interstitial Cu impurity in carbon-doped silicon oxide (SiCOH) with 2 CH3 per 3 Si, averaged over the lowest-energy site in each cell
functional: r2SCAN+rVV10 on r2SCAN geometries
remark: not checked against measurements; the glass is a bond-switching model; inside a band
transition level above valence band (+2/+1): -0.06 eV

InHf2C MAX phase, r2SCAN-optimized geometry
functional: r2SCAN + Boltzmann transport with a constant mean free path
remark: not checked against measurements
transverse orbital magnetoresistance Δρ/ρ (averaged over three axes, with field times mean free path at 100 T nm): 1.5 %
transverse orbital magnetoresistance Δρ/ρ (averaged over three axes, with field times mean free path at 1000 T nm): 53 %
longitudinal orbital magnetoresistance Δρ/ρ (averaged over three axes, with field times mean free path at 100 T nm): 0.29 %
longitudinal orbital magnetoresistance Δρ/ρ (averaged over three axes, with field times mean free path at 1000 T nm): 5.7 %